BeTe (F-43m), cleavage on the (100) plane, with a stepped cut in a cell of 5.66 × 5.66 Å by HSE06 on r²SCAN geometries (remark: not checked against measurements; the clean faces are a reconstruction, which may need heat to form; may depend on the slab's thickness) -> Griffith work of fracture after relaxation (both fracture surfaces together, lowest-energy structure identified by r2SCAN) 1.509 J m-2
water attack on the Ge-H bond of the Ge(SiH₃)₃-H cluster (model for SiGe), aided by H₃PO₄, in aqueous solution, extra explicit H2O: 3, etchant: 1 mol/L, pathway: direct, no adduct by ωB97M-V/SMD//B3LYP-D4 (remark: this method missed its lab check) -> electronic energy ΔE of the prereaction complex referenced to the free reactants -27.7 kJ mol⁻¹, electronic energy of the transition state relative to the separated reactants (Ge-O forms, Ge-H breaks and H transfer) 98.4 kJ/mol, relative electronic energy of the product complex (separated reactants set to zero) 0.1 kJ mol⁻¹